Simulation summary

HSE06 on r2SCAN geometries gives an In atom (bonded to 5 O; 3.61 Å from the defect) at interstitial H (charge +1; as a hydroxyl; nearest metals Zn at 2.2 Å, In at 2.6 Å, Ga at 2.7 Å, In at 2.8 Å and Ga at 2.9 Å) in amorphous InGaZnO4 (remark: such values missed their lab check, which had only other elements; a learned potential made the glass) a quadrupole coupling C_Q of ¹¹⁵In of -168 MHz.